1. MoCrO6 (space group P4/mmm): SevenNet-l3i5 (machine-learned potential) bulk modulus 155 GPa
2. Ru3Al3Ti2 (space group R-3m): PBEsol bulk modulus 170 GPa
3. NiCo8Ir2 (space group C2/m): PET-OMat-S (machine-learned potential) bulk modulus 166 GPa
4. CrLiRbO4 (space group P63): r2SCAN bulk modulus 33 GPa
5. PbGeAs2O8 (space group C2/m), with the lattice vectors of BaGeAs2O8: PBEsol bulk modulus 56 GPa
6. Ni3Mn2CoFe6 (space group P4mm): PET-OMat-S (machine-learned potential) bulk modulus 157 GPa
7. GaCdGd (space group P63/mmc): SevenNet-l3i5 (machine-learned potential) bulk modulus 62 GPa
8. Cu4Zn2Ir (space group R3m): PET-OMat-S (machine-learned potential) bulk modulus 137 GPa
9. AlIr2Sc (space group Fm-3m), with the lattice vectors of ScIr2Cd: PBEsol bulk modulus 137 GPa
10. Sn3AuRh4 (space group P4/mmm): PET-OMat-S (machine-learned potential) bulk modulus 154 GPa
11. CdTi4C3 (space group P63/mmc): PET-OMAD-S (machine-learned potential) bulk modulus 146 GPa
12. Mo2SSe3 (space group P3m1): r2SCAN+D3(BJ) bulk modulus 54 GPa
13. CrZr6Sb2 (space group P-62m): PET-OMat-S (machine-learned potential) bulk modulus 103 GPa
14. Cu2CaBaAs2 (space group P-3m1): PET-OMAD-S (machine-learned potential) bulk modulus 61 GPa
15. La2S2HF (space group P-6m2): PET-MAD-S 1.6+D3(BJ) (machine-learned potential) bulk modulus 83 GPa
16. IrMoTaSc (space group F-43m): PET-OMat-S (machine-learned potential) bulk modulus 196 GPa
17. Cu2Ag2Pd3 (space group C2/m): PET-OMat-S (machine-learned potential) bulk modulus 132 GPa
18. Sn3Rb2Te5 (space group C2/m): r2SCAN bulk modulus 17 GPa
19. LiTaO3 (space group R-3c): SevenNet-l3i5 (machine-learned potential) bulk modulus 152 GPa [measured: LiTaO3 (R3c): bulk modulus 125.9 GPa (single crystal, 298 K, constant E, Reuss value from measured single-crystal elastic constants)]
20. Al3InPAs3 (space group Pmm2): PBEsol bulk modulus 71 GPa
21. Rh3IrZr4As4 (space group P-43m): r2SCAN bulk modulus 163 GPa
22. BaFe2Si (space group P63/mmc): PBEsol bulk modulus 89 GPa
23. Sn2GeC (space group P-6m2): PET-OMAD-S (machine-learned potential) bulk modulus 44 GPa
24. Zn6Te5S (space group I222): MACE-MPA-0 (machine-learned potential) bulk modulus 54 GPa
25. Sn2CuAs3 (space group Cc): PET-OMAD-S (machine-learned potential) bulk modulus 60 GPa
26. SnAl2MnO6 (space group R3): HSE06 bulk modulus 198 GPa
27. Hf2CrIr (space group P4/mmm): SevenNet-0 (machine-learned potential) bulk modulus 180 GPa
28. full-Heusler ZrCo2Ga (space group Fm-3m): PBEsol bulk modulus 184 GPa
29. Cu5Rh (space group P2/m): PBEsol bulk modulus 186 GPa
30. Tl2S (space group P-3m1): r2SCAN bulk modulus 14 GPa
31. HfTaNb (space group P3m1): MACE-MPA-0 (machine-learned potential) bulk modulus 140 GPa
32. K2CdGe (space group Cmcm): SevenNet-0 (machine-learned potential) bulk modulus 14 GPa